Relaxed structures from a DFT study of Zn on Al's site near the interface of amorphous Al2O3 on amorphous In3GaZn2O8

They can include metastable forms and reference structures, such as a clean host or a free molecule. Learned potentials proposed many of the starting structures, and made any amorphous part.

A periodic cell (Al51Ga10In30O158Zn21, net moment 1 μB), relaxed in HSE06:
270
Lattice="11 0 0 0 11 0 0 0 26.1985" pbc="T T T"
O 7.548 9.466 0.238
O 0.315 10.05 0.212
In 8.237 3.517 0.401
O 5.539 7.203 0.633
In 2.59 3.748 0.664
Zn 6.928 0.216 0.806
Zn 3.584 0.328 0.761
O 9.25 5.155 1.033
Ga 5.748 5.317 1.046
O 5.995 3.172 1.134
In 3.463 7.465 1.104
O 1.304 7.698 1.137
In 9.382 9.079 1.082
O 3.878 5.222 1.415
In 0.105 5.993 1.411
Zn 0.06 2.404 1.609
O 9.187 2.25 1.709
O 3.263 9.667 1.753
O 3.297 2.019 1.917
Zn 1.327 9.7 1.956
O 1.053 3.968 2.265
O 5.863 0.114 2.437
O 9.464 7.48 2.405
O 0.866 0.786 2.576
O 8.861 10.486 2.587
Zn 8.475 5.715 2.73
In 5.363 2.114 2.772
O 6.534 5.661 2.756
O 3.914 7.259 3.155
Zn 4.141 5.166 3.423
Ga 10.331 0.077 3.507
Ga 2.352 1.524 3.481
Zn 8.88 2.694 3.544
O 0.576 6.488 3.609
O 0.254 9.43 3.64
In 4.264 9.432 3.583
O 7.166 1.947 3.956
O 9.447 4.479 4.027
Ga 10.209 7.72 4.114
O 4.741 3.493 4.175
O 6.138 8.925 4.206
In 7.263 10.691 4.165
O 3.525 0.332 4.295
In 0.654 4.423 4.309
Zn 2.319 7.087 4.301
O 10.034 1.461 4.625
In 6.441 6.898 4.588
O 2.675 5.252 4.83
O 1.771 2.567 4.887
O 8.547 7.13 5.002
O 2.94 8.685 5.237
Zn 1.185 9.478 5.394
In 6.309 2.877 5.618
O 8.815 10.162 5.614
O 6.862 4.987 5.68
O 10.84 8.087 5.894
Zn 4.332 0.497 6.049
O 6.352 0.49 6.005
In 8.966 4.965 6.061
In 3.107 3.877 6.23
O 0.117 4.849 6.284
O 5.17 6.93 6.265
In 9.147 1.037 6.499
Zn 1.157 1.588 6.533
O 4.511 2.385 6.607
O 8.107 2.939 6.762
In 8.885 8.394 6.845
O 1.155 10.651 6.878
Zn 0.374 6.565 7.068
In 3.89 8.238 7.123
Zn 5.86 5.462 7.31
O 10.589 2.042 7.493
O 9.345 6.398 7.643
O 4.324 10.27 7.6
O 2.117 2.821 7.765
O 1.783 7.748 7.872
O 7.18 8.733 7.977
In 6.448 10.748 8.01
O 4.162 4.705 8.069
Ga 0.925 9.456 8.225
O 8.363 0.557 8.426
In 4.003 2.517 8.694
O 10.179 9.113 8.78
O 5.956 1.71 8.934
In 7.775 2.778 8.862
O 6.813 4.817 8.922
In 0.348 3.001 9.115
O 4.381 8.001 9.215
Zn 8.624 5.59 9.256
O 9.422 3.84 9.744
Zn 2.23 7.503 9.828
O 1.822 9.628 9.836
In 3.959 10.075 9.841
In 6.544 8.131 9.869
O 3.283 1.031 9.956
In 4.772 5.225 10.031
In 9.248 0.113 10.23
O 6.071 10.159 10.181
O 10.884 1.298 10.339
Ga 10.12 8.063 10.345
O 1.735 3.787 10.42
O 8.477 7.194 10.415
Zn 1.539 0.435 10.655
O 4.564 3.271 10.697
O 0.486 6.921 10.664
Zn 5.929 1.67 10.924
O 7.954 1.708 10.918
O 3.167 6.318 11.049
O 5.978 6.496 11.138
O 9.819 9.527 11.523
Ga 2.936 2.842 11.563
In 9.192 2.997 11.928
In 1.359 5.347 11.889
O 3.714 9.523 11.994
Zn 7.835 6.437 12.172
O 2.091 1.364 12.293
In 4.458 7.468 12.287
O 10.779 4.051 12.538
O 5.333 1.213 12.677
O 7.956 4.589 12.697
O 6.206 8.541 12.712
Zn 5.516 10.328 12.742
O 2.866 4.154 12.841
O 10.03 1.431 13.32
Ga 9.915 8.984 13.31
O 8.68 7.614 13.511
Ga 0.853 1.472 13.608
In 2.454 9.447 13.636
O 0.612 8.393 13.749
O 3.377 7.526 13.992
O 0.895 5.686 14.06
Ga 5.904 1.979 14.214
O 5.612 3.833 14.243
Al 7.381 4.203 14.301
Al 10.968 4.239 14.268
Zn 3.782 4.421 14.411
O 7.706 2.436 14.458
O 1.359 10.968 14.54
In 7.115 8.556 14.581
O 6.382 10.52 14.655
O 0.967 2.887 14.77
O 9.425 9.962 14.825
Al 0.758 7.115 14.98
In 9.166 1.113 15.226
O 9.571 4.461 15.358
O 7.301 5.644 15.394
O 3.07 9.388 15.697
Al 3.65 7.644 15.831
O 5.259 1.575 15.943
O 4.043 5.78 15.889
O 10.217 7.275 15.881
O 5.621 7.687 15.888
Al 8.951 6.027 16.065
O 1.937 6.911 16.243
Al 1.844 10.541 16.236
Al 6.171 0.079 16.297
O 3.036 3.541 16.282
Al 9.771 8.981 16.292
Al 5.75 5.862 16.392
Al 1.25 2.652 16.543
O 8.088 8.431 16.58
O 10.414 2.078 16.711
Al 2.401 5.216 16.706
O 7.848 0.443 16.786
O 2.09 1.147 16.861
O 0.302 9.742 16.91
Al 4.561 2.882 16.96
O 0.708 4.35 17.049
O 5.726 4.196 17.237
Al 9.772 3.673 17.26
O 5.491 9.857 17.344
Al 6.543 8.256 17.476
O 8.914 5.291 17.698
O 8.05 2.989 17.767
O 6.574 6.428 17.905
O 3.895 7.765 17.857
Al 7.237 4.567 18.156
O 2.614 10.275 18.201
Al 7.926 1.329 18.314
Al 4.111 9.422 18.33
O 4.204 2.061 18.454
O 2.575 5.324 18.462
Al 0.861 9.652 18.63
Al 2.566 1.148 18.689
O 1.451 2.59 18.762
Al 2.756 6.981 18.942
Al 1.101 4.395 19.04
O 6.476 0.713 19.141
O 10.233 3.52 19.117
O 1.383 8.042 19.125
O 6.877 8.747 19.15
O 9.332 0.911 19.321
O 10.179 9.085 19.255
O 0.028 5.8 19.4
O 0.787 0.224 19.519
Al 10.891 1.873 19.466
O 7.522 4.717 19.921
Al 9.424 5.007 19.855
Zn 7.132 6.974 19.865
Al 10.822 7.484 19.895
Al 5.071 1.607 19.963
O 4.524 9.399 20.128
O 9.025 6.89 20.204
Al 6.381 10.086 20.243
Al 9.467 10.373 20.215
O 3.337 0.929 20.391
O 3.347 6.851 20.586
O 1.793 4.359 20.898
O 5.88 2.873 20.997
O 5.768 6.358 21.011
O 7.967 10.283 21.054
O 0.438 1.92 21.223
Al 6.135 4.655 21.342
Al 4.781 7.806 21.327
Al 0.945 0.205 21.415
O 5.557 0.41 21.358
O 2.082 9.85 21.539
Al 3.791 10.536 21.451
O 9.799 4.725 21.58
O 0.184 7.443 21.613
Al 2.923 5.52 21.661
O 10.411 10.405 21.688
O 6.165 8.815 21.928
Al 1.349 3.111 22.063
Al 6.493 1.71 22.31
O 4.291 4.566 22.259
Al 1.715 8.177 22.411
Al 0.104 5.768 22.512
O 3.602 8.289 22.623
Al 7.534 9.617 22.624
O 8.154 2.327 22.689
O 1.861 6.313 22.836
O 7.163 4.868 22.861
O 2.704 2.414 23.024
Al 8.818 4.153 22.973
O 0.562 4.04 23.3
O 3.963 10.94 23.267
O 0.971 0.412 23.406
O 8.955 8.922 23.43
Al 10.434 10.022 23.392
O 6.992 0.105 23.54
Al 4.098 3.382 23.535
O 5.553 2.379 23.7
O 9.775 5.914 23.724
Al 2.604 0.838 23.856
O 0.714 8.817 23.854
Al 6.51 5.774 24.249
O 4.956 6.437 24.157
Al 4.105 7.908 24.246
Al 8.538 1.542 24.253
Al 5.385 10.815 24.327
Al 9.205 7.406 24.389
O 9.802 0.327 24.543
O 9.323 3.377 24.603
O 7.513 7.142 24.82
O 5.347 9.114 24.808
Al 0.065 3.804 24.958
Al 0.497 0.574 25.35
O 3.985 3.359 25.317
O 2.773 8.06 25.364
O 2.315 0.566 25.53
O 7.442 1.788 25.639
Al 5.659 2.55 25.599
O 6.592 4.658 25.618
Al 0.969 8.404 25.62
O 5.168 0.741 25.831
O 0.427 2.288 25.846
O 10.214 7.774 25.777
Al 6.507 8.224 25.812
O 1.012 4.899 25.963

A periodic cell (Al51Ga10In30O158Zn21, charge +1), relaxed in HSE06:
270
Lattice="11 0 0 0 11 0 0 0 26.1985" pbc="T T T"
O 7.544 9.466 0.246
O 0.318 10.047 0.206
In 8.254 3.509 0.39
O 5.541 7.186 0.63
In 2.585 3.75 0.671
Zn 6.918 0.217 0.81
Zn 3.586 0.331 0.761
O 9.243 5.155 1.034
O 5.988 3.181 1.146
Ga 5.747 5.298 1.052
In 3.465 7.458 1.101
O 1.308 7.702 1.135
In 9.383 9.081 1.081
O 3.876 5.219 1.423
In 0.098 6.001 1.408
Zn 0.06 2.4 1.611
O 9.188 2.244 1.712
O 3.267 9.665 1.745
O 3.304 2.02 1.923
Zn 1.331 9.693 1.952
O 1.054 3.958 2.27
O 5.862 0.114 2.446
O 9.458 7.479 2.404
O 0.868 0.781 2.575
O 8.862 10.483 2.592
Zn 8.471 5.709 2.732
In 5.362 2.118 2.783
O 6.527 5.655 2.769
O 3.916 7.265 3.154
Zn 4.145 5.17 3.424
Ga 10.336 0.072 3.504
Ga 2.354 1.515 3.476
Zn 8.887 2.688 3.546
O 0.574 6.489 3.602
O 0.257 9.425 3.639
In 4.265 9.432 3.576
O 7.169 1.948 3.957
O 9.448 4.473 4.029
Ga 10.207 7.719 4.11
O 4.737 3.495 4.205
O 6.13 8.925 4.229
In 7.266 10.684 4.159
O 3.53 0.329 4.297
In 0.657 4.429 4.304
Zn 2.317 7.091 4.293
O 10.045 1.45 4.635
In 6.441 6.894 4.587
O 2.673 5.254 4.822
O 1.782 2.56 4.887
O 8.545 7.117 5.003
O 2.933 8.689 5.239
Zn 1.179 9.477 5.399
In 6.327 2.859 5.631
O 8.813 10.148 5.612
O 6.869 4.97 5.702
O 10.837 8.082 5.89
Zn 4.348 0.478 6.044
O 6.373 0.497 6.012
In 8.976 4.965 6.06
In 3.142 3.853 6.183
O 0.124 4.852 6.28
O 5.153 6.896 6.255
In 9.157 1.011 6.499
Zn 1.156 1.598 6.516
O 4.52 2.362 6.618
O 8.138 2.928 6.769
In 8.887 8.381 6.846
O 1.084 10.672 6.874
Zn 0.382 6.565 7.067
In 3.89 8.228 7.114
Zn 5.858 5.453 7.315
O 10.59 2.125 7.447
O 9.352 6.39 7.646
O 4.332 10.256 7.59
O 2.111 2.82 7.75
O 1.781 7.759 7.864
O 7.176 8.72 7.964
In 6.46 10.739 8.012
O 4.162 4.684 8.065
Ga 0.914 9.46 8.227
O 8.383 0.559 8.424
In 4.01 2.509 8.693
O 10.172 9.107 8.781
O 5.965 1.704 8.939
In 7.779 2.771 8.869
O 6.809 4.81 8.916
In 0.348 3.023 9.133
O 4.385 7.984 9.2
Zn 8.626 5.587 9.257
O 9.422 3.836 9.742
Zn 2.227 7.506 9.823
O 1.831 9.624 9.827
In 3.972 10.056 9.836
O 3.298 1.013 9.932
In 6.548 8.118 9.861
In 4.759 5.224 10.038
In 9.249 0.108 10.243
O 6.083 10.149 10.165
O 10.912 1.264 10.254
Ga 10.116 8.061 10.348
O 1.751 3.806 10.408
O 8.476 7.188 10.415
Zn 1.562 0.432 10.643
O 4.561 3.265 10.694
O 0.485 6.92 10.654
Zn 5.928 1.652 10.928
O 7.961 1.702 10.916
O 3.165 6.325 11.047
O 5.974 6.493 11.134
O 9.818 9.524 11.526
Ga 2.937 2.864 11.57
In 1.354 5.362 11.89
In 9.165 3.001 11.956
O 3.72 9.524 11.99
Zn 7.828 6.448 12.18
O 2.084 1.381 12.271
In 4.46 7.467 12.293
O 10.788 4.032 12.515
O 5.338 1.206 12.681
O 7.947 4.594 12.691
O 6.207 8.534 12.72
O 2.868 4.173 12.843
Zn 5.512 10.321 12.771
O 10.028 1.419 13.302
Ga 9.913 8.989 13.318
O 8.681 7.616 13.518
Ga 0.85 1.476 13.595
In 2.456 9.448 13.635
O 0.612 8.401 13.747
O 0.874 5.696 14.043
O 3.374 7.531 13.994
Ga 5.907 1.979 14.218
O 5.62 3.831 14.248
Al 10.959 4.241 14.248
Al 7.394 4.207 14.306
O 7.713 2.433 14.442
Zn 3.792 4.423 14.412
O 1.369 10.978 14.529
In 7.113 8.546 14.595
O 6.377 10.508 14.67
O 0.958 2.89 14.759
O 9.422 9.968 14.831
Al 0.751 7.12 14.976
In 9.167 1.114 15.225
O 9.546 4.463 15.31
O 7.292 5.663 15.376
O 3.073 9.397 15.701
Al 3.644 7.649 15.836
O 5.261 1.568 15.945
O 4.037 5.783 15.886
O 10.211 7.285 15.877
O 5.614 7.691 15.9
Al 8.953 6.025 16.035
O 1.929 6.909 16.239
Al 1.839 10.548 16.229
Al 6.176 0.074 16.31
O 3.032 3.541 16.274
Al 9.765 8.989 16.302
Al 5.746 5.862 16.383
Al 1.239 2.656 16.53
O 8.081 8.45 16.597
O 10.399 2.093 16.708
Al 2.401 5.215 16.701
O 7.848 0.46 16.794
O 2.076 1.152 16.861
O 0.301 9.753 16.904
Al 4.562 2.884 16.952
O 0.702 4.352 17.046
O 5.732 4.195 17.222
Al 9.768 3.681 17.285
O 5.512 9.848 17.378
Al 6.544 8.231 17.491
O 8.915 5.292 17.659
O 8.04 3.002 17.809
O 6.572 6.417 17.902
O 3.872 7.775 17.855
Al 7.241 4.599 18.137
O 2.61 10.285 18.209
Al 7.922 1.336 18.327
Al 4.103 9.426 18.332
O 4.201 2.064 18.446
O 2.576 5.324 18.457
Al 0.848 9.667 18.63
Al 2.56 1.154 18.688
O 1.445 2.59 18.771
Al 2.719 6.992 18.924
Al 1.112 4.383 19.036
O 10.23 3.542 19.131
O 1.342 8.047 19.121
O 6.473 0.704 19.152
O 6.854 8.703 19.189
O 10.159 9.12 19.236
O 9.325 0.932 19.341
O 0.068 5.793 19.427
O 0.782 0.234 19.531
Al 10.883 1.89 19.485
Al 10.742 7.488 19.85
O 7.52 4.774 19.925
Al 9.449 5.051 19.916
Zn 7.237 6.94 19.904
Al 5.069 1.617 19.953
O 4.521 9.415 20.133
O 9.067 6.858 20.239
Al 9.465 10.389 20.221
Al 6.377 10.087 20.261
O 3.339 0.945 20.39
O 3.347 6.865 20.56
O 1.803 4.344 20.892
O 5.884 2.897 20.978
O 5.773 6.381 20.98
O 7.966 10.285 21.061
O 0.428 1.924 21.242
Al 4.778 7.827 21.301
Al 0.939 0.212 21.42
O 5.555 0.43 21.367
Al 6.093 4.676 21.362
O 2.089 9.864 21.544
Al 3.796 10.562 21.452
O 9.824 4.629 21.614
Al 2.922 5.524 21.61
O 0.188 7.404 21.593
O 10.416 10.387 21.692
O 6.152 8.836 21.936
Al 1.354 3.109 22.072
O 4.285 4.581 22.247
Al 6.477 1.729 22.302
Al 1.73 8.224 22.412
Al 0.072 5.72 22.52
O 3.6 8.274 22.621
Al 7.536 9.614 22.63
O 8.138 2.311 22.692
O 1.827 6.341 22.766
O 7.152 4.864 22.855
O 2.717 2.407 23.017
Al 8.787 4.101 22.97
O 0.627 4.062 23.329
O 3.966 10.935 23.273
O 0.971 0.411 23.413
O 8.956 8.919 23.436
Al 10.431 10.024 23.401
Al 4.091 3.394 23.538
O 7.005 0.104 23.561
O 5.55 2.398 23.695
O 9.771 5.918 23.723
O 0.713 8.813 23.844
Al 2.607 0.838 23.862
O 4.957 6.425 24.146
Al 8.498 1.491 24.248
Al 4.116 7.902 24.243
Al 6.514 5.769 24.256
Al 5.387 10.81 24.336
Al 9.202 7.404 24.392
O 9.798 0.32 24.548
O 9.329 3.371 24.592
O 7.513 7.136 24.829
O 5.349 9.108 24.815
Al 0.066 3.805 24.963
O 3.98 3.37 25.319
O 2.771 8.04 25.349
Al 0.497 0.577 25.353
O 2.316 0.569 25.534
O 7.436 1.789 25.646
Al 5.659 2.569 25.603
O 6.588 4.635 25.612
Al 0.971 8.402 25.618
O 5.167 0.75 25.83
O 10.217 7.773 25.777
Al 6.509 8.218 25.822
O 0.429 2.29 25.851
O 1.006 4.905 25.973
